## Na₂TlPO₄ [No. 121], (100) slab, 11.2 Å film
PBEsol+D3(BJ) results
remark: doubtful: it includes the strain energy of another functional's geometry
surface energy γ: 0.80 J m-2

## Ba₂UMnS₄O₂ [No. 139]
PBEsol results
maximum zone-centre phonon frequency ω_max of the modelled cell: 692.5 cm-1
largest local magnetic moment (spin contribution): 3.857 μB

## Mg₂IrAl₃ [No. 166], neutral antisite Mg on the Al sublattice, 24-atom cell, from the pure elements
r2SCAN+SOC results
remark: doubtful: it includes the strain energy of another functional's geometry
formation enthalpy: 0.51 eV

## LaAgPb [No. 186], (112̄0) slab, 4.9 Å film
HISS+SOC results
theoretical lowest direct band-gap energy E_dir: 0.590 eV

## HfTaNb [No. 156], (112̄0) slab, 4.7 Å film
r2SCAN results
surface energy γ: 2.13 J m-2

## LuH₂O₂Cl [No. 11], (010) slab, 6.9 Å film
HSE06 results
surface energy γ: 0.44 J m-2

## CaNbIr₂Al [No. 22]
r2SCAN+SOC results
V/N: 19.2 Å^3/atom

## Sc₄PdIn₃ [No. 123]
PBEsol results
bulk modulus B: 81 GPa